low-cristobalite SiO2(101) (single-silanol coverage: 4.9 nm⁻²), band of the O-H stretch of OH bonded to Si (one mode per cell) at the reacting site after the step O-HfI3* + H2O → O-HfI2(OH)* + HI (earlier: HfI4 binds at O-H and loses I as HI), 1.6 nm² supercell by GGA-PBEsol (remark: such values missed their lab check in r2SCAN+rVV10; the product may have lower forms) -> harmonic frequency ω 3623 1/cm
InGaZnO4 (indium gallium zinc oxide) (space group P2/m), N(O)-N(O) pair, Ga and Zn ordered in rows, charge +1, spin 1/2, on the O site with 2 Ga and 2 Zn at a mean 1.99 Å and the O site with 2 Ga and 2 Zn at a mean 1.99 Å, about C2h symmetry, nucleus: Zn with 4 O at 1.97 to 2.25 Å and 1 N at 2.29 Å, 2.29 Å from the atom with the most spin, mean of 4 alike by HSE06 hybrid DFT (remark: the isotropic part lacks core polarization) -> isotropic part of the zinc-67 hyperfine coupling 18.4 MHz, ⁶⁷Zn anisotropic hyperfine constant b (A∥ = a + 2b) 2.37 MHz
gaseous GaF3(NHMe2), name: (dimethylamine)trifluorogallium by binary-encounter-Bethe (BEB) theory on G0W0 levels//ωB97X-D3(BJ) (remark: this method missed its lab check) -> maximum total EI cross section 14.0 Å²
H/Si0.5Ge0.5(100)-(2×1) at a coverage of one H on each dimer atom, etch step (*Si)GeF3 + HF(g) + H2O(g) → *SiH + GeF4(g) + H2O(g) (HF breaking the last Ge-Si back bond, with H2O as the proton's relay; once the site has reacted with 2 HF), at the germanium atom originally bound to fluorine at 1.73, 1.75 and 1.75 Å and to silicon at 2.39 Å, with the 2.39 Å bond being cleaved, 1.22 nm² slab model by HSE06-D3(BJ)//r2SCAN+rVV10 (remark: its k-points omit Γ, so the gap may be too wide; may include the relief of strain in an etched pit; one random arrangement of the alloy) -> calculated HOMO–LUMO gap of the thin slab after the step (including surface states, any gaseous product removed) 2.24 eV, highest occupied energy level of the slab relative to vacuum after the reaction step and removal of any gaseous product -5.29 eV, position of the slab's lowest empty electronic level after the step and loss of any gaseous product (vacuum level set to zero) -3.06 eV
intermetallic Pt2Al3 (space group P-3m1), free-standing 1.25 nm diameter [0001] nanowire, 40-atom Al24Pt16 repeat unit by RPBE on rescaled r2SCAN geometries -> g(EF), electronic density of states per atom at the Fermi level 0.428 states/(eV atom)
2H-AlN, Mg(Al)-Si(Al) pair, charge +1, spin 1/2, about C1 symmetry, nucleus: Mg with 4 N at 1.98 to 2.24 Å, part of the defect, 2.24 Å from the atom with the most spin by r2SCAN on HSE06 geometries (remark: the isotropic part lacks core polarization) -> A_iso(²⁵Mg) 6.70 MHz, b(²⁵Mg) = (A∥ − a)/2 -1.54 MHz
β-Si3N4(0001) with 6.0 OH and 6.0 NH per nm², band of the O-H stretch of hydrogen-bonded OH bonded to Si (one mode per cell) at the reacting site after the step O-H* + HfCl4 → O-HfCl3* + HCl, 1.5 nm² cell by rev-vdW-DF2 (remark: the product may have lower forms) -> average length of the stretching bonds 0.981 Å
hexagonal SiC (4H, P6₃mc) with 1.3×10²¹ Tl atoms/cm³ occupying 2.78% of the C positions, neutral impurity under periodic boundary conditions, hexagonal-layer site surrounded by 4 Si, site-symmetry group 3m, cell held at the undoped r2SCAN lattice, without spin-orbit coupling by r2SCAN meta-GGA (remark: not checked against measurements; another form is close in energy, and other methods may prefer it; one dopant per cell can't show mixed charge states) -> ratio of free-carrier concentration in the host bands to dopant concentration 0.00
a-GaZnO (Ga:Zn = 5:1), Ga atom (bonded to 4 O; 3.97 Å from the defect) at two interstitial H from a split H2 (charge 0; as one H on metal and a hydroxyl; the metals nearest to either H are Ga at 1.6 Å, Ga at 2.4 Å, Ga at 2.5 Å, Zn at 2.8 Å and Ga at 3.0 Å) by HSE06 on r2SCAN geometries (remark: such values missed their lab check; a learned potential made the glass) -> ⁷¹Ga C_Q 30.7 MHz
reaction NiCp(NO)(g) + HCHO(g) → Ni(s) + 5/2 C2H2(g) + CO(g) + H2(g) + NO(g) by rev-vdW-DF2 (remark: this method missed its lab check, putting depositions too far uphill) -> ΔEel for the reaction 6.70 eV, Gibbs free energy of reaction at 200 °C and 1 bar partial pressure of each gas 3.67 eV, Gibbs free energy of reaction at 300 °C and 1 bar partial pressure of each gas 3.13 eV, Gibbs free energy of reaction at 400 °C and 1 bar partial pressure of each gas 2.58 eV
C on N's site beside a vacancy of N in free-standing monolayer h-BN by r2SCAN+rVV10 (remark: the conduction band edge is a weakly bound state; such values missed their lab check) -> donor ionization energy (0/1+) 5.09 eV, Ec − ε(1-/0) 1.01 eV
wurtzite ZnO (space group P6_3mc), Cu(Zn)-S(O) pair, charge +2, spin 1/2, about C1 symmetry, nucleus: O with 4 Zn at 1.94 to 1.98 Å, 4.84 Å from the atom with the most spin by DD-PBE0 on HSE06 geometries -> ¹⁷O A_iso -3.59 MHz, A_dip(¹⁷O) (A∥ = A_iso + 2A_dip) -2.01 MHz, nuclear quadrupole coupling constant of ¹⁷O 0.78 MHz, ∫(ρ↑ − ρ↓) dV over the atom's Voronoi cell 0.011 electrons